{"formula": "CaCdBe2F8", "sg": "I-4m2", "case": "(100) surface", "xc": "DFT (r2SCAN)", "ionization potential [eV]": 9.41}
{"formula": "Ba2SrAs2", "sg": "P21/c", "case": "(100) surface", "xc": "DFT (r2SCAN)", "ionization potential [eV]": 3.07}
{"formula": "Na3As(11-20) slab", "sg": "#185", "xc": "r2SCAN+rVV10", "ionization potential [eV]": 2.78}
{"formula": "GeB4O7", "sg": "Pmn21", "case": "(010) surface", "xc": "DFT (r2SCAN)", "ionization potential [eV]": 7.49}
{"formula": "Cd2OSe(102) slab", "sg": "#122", "xc": "DFT (r2SCAN)", "ionization potential [eV]": 5.81}
{"formula": "ordered Cs0.5Rb0.5F(011) slab", "sg": "#62", "xc": "DFT (r2SCAN)", "ionization potential [eV]": 5.56}
{"formula": "La2WO6(116) slab", "sg": "#142", "xc": "DFT (r2SCAN)", "ionization potential [eV]": 6.37}
{"formula": "Mg2SI2(0001) slab", "sg": "#164", "xc": "r2SCAN+rVV10", "ionization potential [eV]": 6.26}
{"formula": "Ca2PN3", "sg": "Cmce", "case": "(010) surface", "xc": "DFT (r2SCAN)", "ionization potential [eV]": 2.29}
{"formula": "Cr2VBO6(010) slab", "sg": "#62", "xc": "DFT (r2SCAN)", "ionization potential [eV]": 4.58}
{"formula": "Al2HfO5(011) slab", "sg": "#63", "xc": "DFT (r2SCAN)", "ionization potential [eV]": 6.77}
{"formula": "perovskite InCrO3(121) slab", "xc": "r2SCAN+U", "ionization potential [eV]": 5.54}